Calculated properties

[r²SCAN+SOC] RhAuCu14 [Amm2], neutral Au-on-Cu antisite (site 1 of 7), 48-atom cell: density of states within about 0.4 eV of the Fermi level = 0.367 states/eV per atom
[DFT (r2SCAN)] B35 FeGe, Ta_Ge center (site 2 of 2), 1 in 18 (remark: doubtful: it includes the strain energy of another functional's geometry): substitution energy = 0.77 eV
[hybrid DFT (HSE06)] MgLa₂Ge₂ [P4/mbm]: density of states within about 0.4 eV of the Fermi level = 0.268 states/eV per atom
[DFT-PBEsol] CrCoGe [P6₃/mmc], Al_Ge center, 1 in 12: density of states within about 0.4 eV of the Fermi level = 1.084 states/eV per atom, spin polarisation near the Fermi level = 28.39 %, net spin moment of the cell = 26.41 μB, largest spin moment on one atom = 1.639 μB
[HISS] Hf3AlN [Cmcm]: density of states within about 0.4 eV of the Fermi level = 0.365 states/eV per atom
[DFT (r2SCAN)] Pt₅AlSi [P4/mmm]: lattice constant a = 3.909 Å, lattice constant c = 6.899 Å
[DFT (r2SCAN)] Ni₂In₂Bi [P3m1], Ag_Bi center, 1 in 6 (remark: doubtful): substitution energy = -0.73 eV
[DFT-PBEsol] TbTaO4 [C2/c]: energy of formation = -3.27 eV/atom
[DD-RSH-CAM] Na₂LiRhCl₆ [R3]: theoretical widest gap near the Fermi level = 6.354 eV, theoretical gap between filled and empty levels = 6.354 eV
[hybrid DFT (HSE06)] BaCuSn [P-6m2], neutral V_Ba center, 24-atom cell: density of states within about 0.4 eV of the Fermi level = 0.592 states/eV per atom
[DFT-PBEsol] Hf₂TaC₂N (11-20) surface [P3m1], 4.8 Å film: work function = 3.78 eV
[hybrid DFT (HSE06)] NbSi₄C₅ [I-4m2]: density of states within about 0.4 eV of the Fermi level = 0.225 states/eV per atom
[DFT-PBEsol] Ca₃PdGe₃ [Cmcm], neutral Geᵢ center, 28-atom cell, from the pure elements: defect formation energy = 0.98 eV
[rMS-RPBEl] Y₂C₃N₆ [R-3c], In_Y center, 1 in 8: theoretical widest gap near the Fermi level = 3.726 eV, theoretical gap between filled and empty levels = 3.726 eV
[r²SCAN+D4] Sr₄ZnIn₃ [P4/mmm]: density of states within about 0.2 eV of the Fermi level = 0.628 states/eV per atom
[vdW-DF3-opt1] Sn5Ge7 [P-4m2]: density of states within about 0.4 eV of the Fermi level = 0.115 states/eV per atom
[DFT-PBEsol] MnRu₄FeGa₂ [P4/mmm], Si_Ga center (site 1 of 2), 1 in 8 (remark: doubtful: the average over energy may be far from the value at the Fermi level itself, and can even change the other way): spin polarisation near the Fermi level = 44.33 %
[BEEF-vdW] CoCuF₆ [C2/m], Ag_Cu center, 1 in 4 (remark: doubtful: it includes the strain energy of another functional's geometry): substitution energy = 2.20 eV
[DFT (r2SCAN)] HfCr₃Zn₂N₂ [Cm]: volume = 12.6 Å³/atom
[HSE06+D3] Hf3Ti2Se10 [C2/m]: theoretical smallest direct gap = 0.766 eV
[r²SCAN0] MgCdZnHgS₄ [I-4]: theoretical band gap = 3.30 eV
[DFT (r2SCAN)] GeRhTe₃, 2D sheet: ionization energy = 5.12 eV
[EV93] Cr₂CoB₂ [P4/mbm]: density of states within about 0.4 eV of the Fermi level = 0.976 states/eV per atom, spin polarisation near the Fermi level = -22.01 %, largest spin moment on one atom = 0.719 μB
[PET-OMat-S (machine-learned potential)] BaMg₂Te₂S [Imm2]: energy of mixing from BaMg2S3 and BaMg2Te3 in the Immm structure = 32.62 meV/atom